Computed values

formula  space group  system  method  remark  formation-energy difference from Ar_Al [eV]
RuAl  Pm-3m  Ar on Ru's site near Ru on Al's site  DFT (PBEsol)  not checked against measurements; may not be converged with the cell's size; it's magnetic in only some functionals  -0.21